{"formula": "C2H6Br2S", "sg": "No. 14", "xc": "r²SCAN+rVV10", "elastic constant (C11) [GPa]": 15.9, "elastic constant (C12) [GPa]": 8.2, "elastic constant (C13) [GPa]": 7.9, "elastic constant (C22) [GPa]": 17.7, "elastic constant (C23) [GPa]": 9.7, "elastic constant (C33) [GPa]": 16.3}
{"formula": "Ca2Pd3InGa4", "sg": "No. 115", "xc": "r²SCAN", "interband ε2 (3 eV)": 5.0, "interband ε2 (5 eV)": 5.5}